| compound | symmetry | case | expt. | method | remark | result |
|---|---|---|---|---|---|---|
| GaLi2ScSe4 | #82 | - | - | r2SCAN meta-GGA | without LO-TO splitting | highest Γ-point phonon frequency 329 cm^-1 |
| MnPd7 | #225 | at the lattice parameters of MnFe7 | - | PBEsol+DMFT | - | long-time d-shell moment in the paramagnet (maximum over sites) 3.992 μ_B; largest equal-time local magnetic moment of any d shell 4.082 μ_B |
| Ca2O4Pd | #65 | - | - | DFT-LDA | - | lowest zone-centre optic mode frequency (negative when imaginary) 129.7 cm^-1; average electronic part of the relative permittivity 4.821; zero-frequency electronic refractive index (directional average) 2.196 |
| MgCd2Zn4O7 | Cm | +0.5% biaxial strain in the (001) plane | - | r2SCAN meta-GGA | without LO-TO splitting | highest Γ-point phonon frequency 557 cm^-1 |
| HfPdZn2 | P4/mmm | - | - | rev-vdW-DF2 | without LO-TO splitting | highest Γ-point phonon frequency 190 cm^-1 |
| AlBCu2Se4 | #82 | - | - | vdW-DF3-opt1 | - | theoretical minimum direct energy gap 1.311 eV |
| AlC2MoTi2 | #186 | - | - | HSE06 hybrid DFT | - | volume 12 Å³/atom |
| Sr6SnGeNF | F-43m | - | - | SG4 | without LO-TO splitting | highest Γ-point phonon frequency 391 cm^-1 |
| Sr6Te2S3Se | C2 | - | - | optB88-vdW | doubtful: it includes the strain energy of another functional's geometry | ΔE_f -2.2 eV atom⁻¹ |
| W3Mo | Fm-3m | - | - | HSE06 hybrid DFT | - | theoretical band gap E_g 0.0 eV |
| ordered Ta0.75Nb0.25CoSi | #215 | - | - | DFT (PBEsol) | - | longitudinal sound speed in the polycrystalline material 6.309 km/s; isotropic aggregate V_S 3.552 km/s; Θ_D (elastic) 483.1 K |
| Hg3Pt2Sr | #191 | applied [0001]–[11-20] shear of +3.38% | - | DFT (PBEsol) | - | lowest zone-centre optic mode frequency (negative when imaginary) 20.02 cm^-1 |
| GeMgO3 | #11 | - | GeMgO3 (phase not stated): formation enthalpy -1208.3 kJ/mol, or -2.5046 eV/atom (298 K) | rev-vdW-DF2 | - | ΔE_f -2.3 eV atom⁻¹ |
| GeNSc2 | #194 | - | - | r2SCAN meta-GGA | - | theoretical band gap E_g 0.0 eV |
| CdGeO4Sn | #26 | - | - | HSE06 hybrid DFT | - | theoretical band gap E_g 1.1 eV |
| antiperovskite AlLa3N | #221 | - | - | MACE-MPA-0 (machine-learned potential) | - | lowest zone-centre optic mode frequency (negative when imaginary) 44.31 cm^-1 |